Computed values

| formula | symmetry | system | theory | result |
|---|---|---|---|---|
| NbTi2O | P21, No. 4 | spin-orbit: if heavy | DFT-r2SCAN | ω_log (r2SCAN, with any SOC correction) 22.2 meV; clean-limit London penetration depth (r2SCAN, with any spin-orbit correction) 129 nm; r2SCAN superconducting coherence length in the clean limit, including any spin-orbit correction 326 nm; r2SCAN λ⟨ω²⟩ with spin-orbit correction where applied 307 meV² |
| Zn2BeNb4Ti | I4/mcm, No. 140 | spin-orbit: if heavy | DFT-r2SCAN | ω_log (r2SCAN, with any SOC correction) 16.3 meV; clean-limit London penetration depth (r2SCAN, with any spin-orbit correction) 88 nm; r2SCAN superconducting coherence length in the clean limit, including any spin-orbit correction 47 nm; superconducting gap variation across the Fermi surface (r2SCAN, SOC-corrected where applicable) 43 %; r2SCAN λ⟨ω²⟩ with spin-orbit correction where applied 282 meV² |
| ScZrNb4Cu3 | P4/nmm | spin-orbit: if heavy | DFT-r2SCAN | ω_log (r2SCAN, with any SOC correction) 12.8 meV; clean-limit London penetration depth (r2SCAN, with any spin-orbit correction) 63 nm; r2SCAN superconducting coherence length in the clean limit, including any spin-orbit correction 17 nm; superconducting gap variation across the Fermi surface (r2SCAN, SOC-corrected where applicable) 82 %; r2SCAN λ⟨ω²⟩ with spin-orbit correction where applied 315 meV² |
| Sc4O3N | Pm-3m, No. 221 | spin-orbit: if heavy | DFT-r2SCAN | ω_log (r2SCAN, with any SOC correction) 35.4 meV; clean-limit London penetration depth (r2SCAN, with any spin-orbit correction) 38 nm; r2SCAN superconducting coherence length in the clean limit, including any spin-orbit correction 139 nm; superconducting gap variation across the Fermi surface (r2SCAN, SOC-corrected where applicable) 50 %; r2SCAN λ⟨ω²⟩ with spin-orbit correction where applied 861 meV²; μ₀H_c(0 K) 48 mT |
| Tc2MoSi | P4/mmm, No. 123 | spin-orbit: if heavy | DFT-r2SCAN | ω_log (r2SCAN, with any SOC correction) 18.5 meV; clean-limit London penetration depth (r2SCAN, with any spin-orbit correction) 51 nm; r2SCAN superconducting coherence length in the clean limit, including any spin-orbit correction 522 nm; superconducting gap variation across the Fermi surface (r2SCAN, SOC-corrected where applicable) 121 %; r2SCAN λ⟨ω²⟩ with spin-orbit correction where applied 219 meV² |
| Rh3Ru | R-3m, No. 166 | spin-orbit: if heavy | DFT-r2SCAN | ω_log (r2SCAN, with any SOC correction) 21.3 meV; clean-limit London penetration depth (r2SCAN, with any spin-orbit correction) 27 nm; r2SCAN superconducting coherence length in the clean limit, including any spin-orbit correction 440 nm; superconducting gap variation across the Fermi surface (r2SCAN, SOC-corrected where applicable) 53 %; r2SCAN λ⟨ω²⟩ with spin-orbit correction where applied 231 meV² |